RPBE//rev-vdW-DF2 run on AlH(N(CH3)3) adsorption on Al/Rh-terminated RhAl(110) (remark: the same calculation in rev-vdW-DF2 missed its lab check) finished: ΔEf [Al(s), CH4(g), NH3(g), H2(g) reference] = 1.76 eV
r2SCAN run on beta-Ga2O3, substitutional C impurity at the O site (C_O), charge state 0, at the O site coordinated by 3 Ga at 1.84–1.94 Å (remark: such values missed their lab check) finished: initial-state O 1s core-level binding energy shift relative to the pristine crystal for an atom 1.6 Å from the defect center = 2.11 eV, initial-state O 1s core-level binding-energy shift relative to the perfect crystal, averaged over 2 atoms 2.8 Å from the defect center = -0.28 eV, initial-state O 1s core-level binding-energy shift relative to the perfect crystal, averaged over 2 atoms 2.9 Å from the defect center = -0.13 eV, initial-state O 1s core-level binding energy shift relative to the pristine crystal, averaged over 2 atoms at 3.1 Å from the defect center (lower value of 2 inequivalent site types at that distance) = -0.23 eV, initial-state ΔEB(O 1s) w.r.t. perfect crystal (avg. of 2 atoms at r = 3.1 Å from defect center, higher-valued of 2 site types at this r) = -0.06 eV
HSE06-D3//r²SCAN+rVV10 run on PH3 on fully dehydroxylated α-quartz SiO2(0001), closed by siloxane bridges, adsorbed as the whole molecule, 0.70 per square nanometre (remark: not checked against measurements) finished: binding energy to the surface (negative if bound) = -0.23 eV
HSE06 + Boltzmann transport with a constant mean free path run on orthorhombic NbRuP (Pnma), r2SCAN cell and atomic positions, with c > a > b (remark: not checked against measurements) finished: [ρ(B) − ρ(0)]/ρ(0) (orbital, B ⊥ J, mean of three axes, Bλ = 100 T nm) = 1.9 %, [ρ(B) − ρ(0)]/ρ(0) (orbital, B ⊥ J, mean of three axes, Bλ = 1000 T nm) = 73 %, orbital contribution to the longitudinal magnetoresistance at Bλ = 100 T nm, averaged over x, y and z = 0.56 %, orbital contribution to the longitudinal magnetoresistance at Bλ = 1000 T nm, averaged over x, y and z = 11 %